First-principles data

Within PBEsol on HSE06 geometries, a pair made of Sn substituting for Ge and a Si monovacancy in zincblende SiGe (F4̄3m, No. 216) (an ordered alloy, charge 0, spin 1, about C3v symmetry, nucleus: Ge with 4 Si at 2.40 to 2.44 Å, 4.04 Å from the atom with the most spin, mean of 3 alike) (remark: the ground state is unsure; probably depends on the cell's size) is found to have a net unpaired spin inside the atomic Voronoi polyhedron of 0.018 electrons. A pair made of C substituting for Si and Zr substituting for Si in α-quartz silicon(IV) oxide (P3₂21, No. 154) (charge -1, spin 1/2, about C1 symmetry, nucleus: Si with 4 O at 1.61 to 1.63 Å, 2.57 Å from the atom with the most spin) was studied in PBEsol on HSE06 geometries (remark: a lower, rearranged state exists), where its net unpaired spin inside the atomic Voronoi polyhedron equals 0.003 electrons.